DFT results

compound; space group; case; functional; result
MnFe₅; #38; interstitial hydrogen atom; r2SCAN; "volume that one added H atom takes up 1.7 Å³; change of the cell's net moment with one H atom added -0.42 μB; net moment lost on adding one H atom 0.42 μB"
Ca₂Zr₃O₈; #12; interstitial hydrogen atom; r2SCAN; "volume that one added H atom takes up 1.5 Å³; change of the cell's net moment with one H atom added 0.00 μB"
monoclinic zirconium dioxide; -; interstitial hydrogen atom; r2SCAN; "volume that one added H atom takes up 2.3 Å³; change of the cell's net moment with one H atom added 0.00 μB"
CuGe₁₂Si₁₆P₃; #1; interstitial hydrogen atom; r2SCAN; "volume that one added H atom takes up 8.2 Å³; change of the cell's net moment with one H atom added 0.00 μB"